a-SiO2 slab with 4.1 surface OH per nm², reaction [C4H9O3P]H* + HfCl4 → [C4H9O3P]HfCl3* + HCl at a full inhibitor layer of butylphosphonic acid (bound by BuPO3H2 + OH* → PC4H10O3* + H2O; 3.4 per nm²), less one molecule per cell,, 1.45 nm² cell, gas at 10 Pa | transition-state theory on rev-vdW-DF2//r²SCAN+rVV10 (remark: not checked against measurements; from a constrained structure, not a true saddle; one patch of a glass that a learned potential made; the constraint may raise the top; the products lie above the transition state; the slab has a lower form; with estimated vibrations) | Arrhenius Ea of the reaction from the adsorbed state at 250 °C: 0.45 eV | log10 of the first-order rate constant for reaction of the adsorbed species, in s⁻¹, at 250 °C: 8.8 | log10 of the reactive sticking probability at 250 °C: 0.0
amorphous Al2O3, reaction Al-O + H2O → Al-OH + H-O of one molecule with one Al-O bond, at one 1.95 Å bond picked as typical, with the attacked Al bonded to 5 O, and the leaving O to 3 Al at angles of 98° and 121° to the bond | transition-state theory on r²SCAN+rVV10 (remark: not checked against measurements; a learned potential made the glass; other bonds change too; may be several orders of magnitude too high; the search is unsure in glasses with a metal; includes the molecule's move from another atom, where it may react more easily; rough, as the saddle's unstable mode wasn't resolved; no tunnelling or back reaction) | log10(k/s⁻¹) at 25 °C, with the molecule already next to the bond: -24.9
thermal ALD of Ru on Ru(0001) from Ru(C6H6)(tmm), then O2, then NH3, doses: 10 Pa for 2 s then 100 Pa for 10 s then 100 Pa for 10 s, with 5 s purges, tmm: trimethylenemethane | a mean-field microkinetic model on rev-vdW-DF2 (worse than guessing on published processes) (remark: this model missed its lab check; the model has no sink for the precursor's carbon, so any that stays limits growth; self-limited growth) | net GPC (Ru, 300 °C): 4.5 atoms/nm² | net GPC (Ru, 400 °C): 4.4 atoms/nm²
surface reaction Al(CH3CH(CH2)CH3)(ads) + H(ads) → Al(ads) + CH3CH(CH3)CH3(ads) on RhAl(110) with Al/Rh termination | harmonic transition-state theory on RPBE//rev-vdW-DF2 | common logarithm of the rate constant of the forward reaction in s⁻¹ per site, at 200 °C and unit coverages: -6.5 | common logarithm of the rate constant of the forward reaction in s⁻¹ per site, at 300 °C and unit coverages: -3.1 | common logarithm of the rate constant of the forward reaction in s⁻¹ per site, at 400 °C and unit coverages: -0.7 | log₁₀(k_−1/s⁻¹), reverse step, per site with θ = 1 for each reacting adsorbate, T = 300 °C: 3.4
sinoite (disilicon dinitride oxide), interstitial Au | DD-RSH-CAM (remark: a lower state may be missing; the carriers may be the host's own; this method missed its lab check on levels) | emission bandwidth at 300 K for hole capture by a center of charge 0: 0.68 eV
isolated neutral S–Y atom pair, lowest electronic state found, relative to the separate atoms | scalar-relativistic Hartree-Fock (remark: not checked against measurements) | energy relative to the separated atoms at R = 0.5 Å: 1209.7 eV | energy relative to the separated atoms at R = 0.6 Å: 689.5 eV | energy relative to the separated atoms at R = 0.7 Å: 431.1 eV | energy relative to the separated atoms at R = 0.8 Å: 284.0 eV | energy relative to the separated atoms at R = 0.9 Å: 189.5 eV | energy relative to the separated atoms at R = 1 Å: 124.9 eV
bare (-111) surface of monoclinic HfO2, surface Hf atom (bonded to 6 O, and to O of the adsorbate; 1.3 Å below the adsorbate-free surface's top heavy atom; one of 2 alike) beside intact adsorbed acetic acid, coverage 0.76 per nm² | HSE06 ΔSCF on r²SCAN+rVV10 geometries (remark: its lab check passed, but had no case like this; at best metastable, as a reacted form is lower; less sure for a transition metal in a compound) | ΔBE(Hf 4f7/2) vs. the substrate peak: 0.05 eV
Gd-substituted wurtzite GaN (41.7% cation-site substitution), stress-free, one quasi-random Ga28Gd20N48 cell | r²SCAN+rVV10 | effective coordination number around Ga: 3.9 | average length of bonds to Ga: 1.982 Å | effective coordination number around Gd: 4.0 | average length of bonds to Gd: 2.266 Å | effective coordination number around N: 3.5 | average length of bonds to N: 2.050 Å